First-principles data

Compound  System  Theory  Remark  Quadrupole coupling C_Q of ⁶⁷Zn [MHz]
amorphous In-Ga-Zn oxide (In:Ga:Zn = 1:1:2)  Zn atom (bonded to 4 O at 1.92 to 2.01 Å), defect-free, quenched sample 5  HSE06 on r2SCAN geometries  such values missed their lab check; a learned potential made the glass  21.5